First-principles data

BaO3Ta (Pm-3m, cubic), using the BaPuO3 cell parameters by PBEsol → mean nearest-neighbor separation 2.354 Å, mean bond length between the Ta site and its 6 nearest neighbours 2.174 Å
Ti2Co3Zn (P-3m1), on the lattice of Mn2Co3Zn by r2SCAN → mean nearest-neighbor separation 2.431 Å, Ti-site bond distance averaged over the first neighbor shell 2.624 Å
HfGeO4 (hafnium germanate) (I41/a, tetragonal), [110]–[001] shear strain: +2.25% by HSE06 (remark: doubtful: two programs disagree under PBEsol) → mean nearest-neighbor separation 1.824 Å, shortest O–X distance (X in the first shell) 1.766 Å
Ge2Mn2Yb (I4/mmm, tetragonal), +1.6% biaxial strain in (001), no Poisson relaxation by r2SCAN (remark: not the ground state) → mean nearest-neighbor separation 2.689 Å, shortest Yb–X distance (X in the first shell) 3.243 Å, first-shell Yb bond distance (max.) 3.438 Å
EuIn2 (Imma, orthorhombic), using the EuCd2 cell parameters by PBEsol → mean nearest-neighbor separation 3.054 Å, mean bond length between the In site and its 3 nearest neighbours 2.900 Å
BaPbRhSr (R3m, rhombohedral), using the BaSrRhGe cell parameters by r2SCAN → mean nearest-neighbor separation 2.931 Å, mean bond length between the Pb site and its 3 nearest neighbours 2.657 Å
BaSrP2F10 (Imm2), on the lattice of BaSrB2F10 by r2SCAN → mean nearest-neighbor separation 1.833 Å, mean bond length between the P site and its 4 nearest neighbours 1.628 Å
Cr4AlN3 (P63/mmc), on the lattice of Ti4AlN3 by r2SCAN → mean nearest-neighbor separation 2.159 Å, Cr-site bond distance averaged over the first neighbor shell 2.103 Å